Simulation summary

r2SCAN+rVV10 and r2SCAN run on ordered ZnTe0.5Se0.5 in P3m1 (remark: signs depend on the cell's orientation) finished: d15 = 1.3 pC/N, d22 = -2.5 pC/N, d31 = 0.0 pC/N, d33 = -0.1 pC/N
r2SCAN meta-GGA run on La5Y11O24 in P1 (remark: signs depend on the cell's orientation) finished: d11 = -0.1 pC/N, d12 = 0.0 pC/N, d13 = -0.2 pC/N, d14 = 0.4 pC/N, d15 = 0.5 pC/N, d16 = -0.3 pC/N
PBEsol+U run on EuGe4In2Ir4 in I-42m (remark: signs depend on the cell's orientation) finished: d14 = 3.5 pC/N, d36 = -0.2 pC/N
r2SCAN meta-GGA run on AlAs3O9 in Cc (remark: signs depend on the cell's orientation) finished: d11 = -0.5 pC/N, d12 = 1.0 pC/N, d13 = -0.2 pC/N, d15 = -0.3 pC/N, d24 = -3.0 pC/N, d26 = 1.2 pC/N
r2SCAN meta-GGA run on As3O9Y in Cc (remark: signs depend on the cell's orientation) finished: d31 = -1.8 pC/N, d32 = 4.5 pC/N, d33 = -3.7 pC/N, d35 = -6.8 pC/N
r2SCAN meta-GGA run on Hf3N2O3 in Cm (remark: signs depend on the cell's orientation) finished: d31 = 0.4 pC/N, d32 = -0.1 pC/N, d33 = -1.0 pC/N, d35 = -0.7 pC/N
r2SCAN meta-GGA run on Ba6Nb2O11 in P1 (remark: signs depend on the cell's orientation) finished: d21 = -0.8 pC/N, d22 = 2.0 pC/N, d23 = -0.6 pC/N, d24 = -1.6 pC/N, d25 = 0.3 pC/N, d26 = 0.8 pC/N
r2SCAN+rVV10 and r2SCAN run on Ba2GaS5Sc in Cmc21 (remark: signs depend on the cell's orientation) finished: d15 = 1.3 pC/N, d24 = -1.9 pC/N, d31 = -0.4 pC/N, d32 = 8.2 pC/N, d33 = -6.1 pC/N
r2SCAN meta-GGA run on MgS3Zn2 in Cmc21 (remark: signs depend on the cell's orientation) finished: d15 = 6.3 pC/N, d24 = 5.4 pC/N, d31 = 2.3 pC/N, d32 = 2.4 pC/N, d33 = -4.5 pC/N
r2SCAN meta-GGA run on N10Si7Sr in Pc (remark: signs depend on the cell's orientation) finished: d31 = 1.6 pC/N, d32 = 0.9 pC/N, d33 = 1.8 pC/N, d35 = 4.1 pC/N
r2SCAN+U and HSE06 run on AlAsO6V in P42nm (remark: signs depend on the cell's orientation) finished: d15 = -2.0 pC/N, d31 = -0.4 pC/N, d33 = 0.8 pC/N
r2SCAN meta-GGA run on O11Sr4Zr4 in P1 (remark: signs depend on the cell's orientation) finished: d31 = 0.8 pC/N, d32 = 3.0 pC/N, d33 = -7.3 pC/N, d34 = -0.6 pC/N, d35 = 0.0 pC/N, d36 = -2.9 pC/N
r2SCAN+rVV10 and r2SCAN run on ordered Mg0.75Zn0.25Se in P-43m (remark: signs depend on the cell's orientation) finished: d14 = 7.4 pC/N
r2SCAN+U and HSE06 run on Bi2FeTiO6 in P1 (remark: signs depend on the cell's orientation) finished: d11 = 0.7 pC/N, d12 = 17.2 pC/N, d13 = 1.8 pC/N, d14 = 54.7 pC/N, d15 = 127 pC/N, d16 = 126 pC/N
r2SCAN+rVV10 and r2SCAN run on MgSeTeZn in R3m (remark: signs depend on the cell's orientation) finished: d15 = 1.6 pC/N, d22 = 1.5 pC/N, d31 = 1.4 pC/N, d33 = -3.0 pC/N
r2SCAN+rVV10 and r2SCAN run on PSb3Sn2Zn2 in C2 (remark: signs depend on the cell's orientation) finished: d14 = -1.2 pC/N, d16 = 2.4 pC/N, d21 = 1.1 pC/N, d22 = 0.1 pC/N, d23 = -0.1 pC/N, d25 = -2.4 pC/N
r2SCAN meta-GGA run on diarsenic pentoxide in P212121 (remark: signs depend on the cell's orientation) finished: d14 = 1.6 pC/N, d25 = -0.5 pC/N, d36 = 0.7 pC/N
r2SCAN meta-GGA run on ZnAl2SeS3 in P1 (remark: signs depend on the cell's orientation) finished: d21 = 0.1 pC/N, d22 = -0.1 pC/N, d23 = 0.1 pC/N, d24 = -0.3 pC/N, d25 = -3.1 pC/N, d26 = 0.1 pC/N
r2SCAN meta-GGA run on BeHgS2 in I-42d (remark: signs depend on the cell's orientation) finished: d14 = 8.1 pC/N, d36 = 2.0 pC/N
r2SCAN meta-GGA run on Cu3S3TeV in R3m (remark: signs depend on the cell's orientation) finished: d15 = -2.1 pC/N, d22 = -2.5 pC/N, d31 = -1.7 pC/N, d33 = 1.7 pC/N
r2SCAN+U and HSE06 run on LaMn5O13Sr4 in Pm (remark: signs depend on the cell's orientation) finished: d11 = 0.3 pC/N, d12 = -0.6 pC/N, d13 = 0.7 pC/N, d15 = 0.2 pC/N, d24 = 0.8 pC/N, d26 = -0.2 pC/N
r2SCAN meta-GGA run on Ir2P2Sr in P3221 (remark: signs depend on the cell's orientation) finished: d11 = 13.0 pC/N, d14 = -11.4 pC/N
r2SCAN meta-GGA run on LaYGa2O6 in Pmc21 (remark: signs depend on the cell's orientation) finished: d15 = -1.0 pC/N, d24 = -0.5 pC/N, d31 = -0.6 pC/N, d32 = 1.5 pC/N, d33 = -1.3 pC/N
r2SCAN meta-GGA run on paratellurite (tellurium dioxide) (remark: signs depend on the cell's orientation) finished: d14 = 9.4 pC/N [expt.: piezoelectric coefficient d14 = 8.1 pC/N (tetragonal, single crystal)]